At the DD-PBE0 on HSE06 geometries level, a Li-on-Ga substitution in beta-Ga$_2$O$_3$ (space group C2/m, no. 12) (charge 0, spin 1, on the Ga site with 4 O at a mean 1.84 Å, about C1 symmetry, nucleus: Li with 4 O at 1.81 to 1.97 Å, part of the defect, 1.97 Å from the atom with the most spin) shows an isotropic hyperfine constant a(⁷Li) of -2.97 MHz, a ⁷Li dipolar hyperfine coupling T (A∥ = a$_{iso}$ + 2T) of -1.55 MHz, a ⁷Li quadrupole coupling constant (QCC) of 0.19 MHz and a Voronoi spin population of the atom of -0.005 electrons.
According to B3LYP-D4/C-PCM, the fourth transition state in the aqueous cleavage of the Si-Si bond of SiF2-Si on an edge of a ten-atom cage cut from silicon and capped with H, as on a (100) face (a cluster model of silicon) by water (helped by NH3) (3 further explicit waters, etchant at 1 mol/L, associative path; at this point: H transfer) has a Si-Si bond distance (bond to the leaving group) of 4.132 Å and an imaginary frequency (absolute value) of 663 1/cm.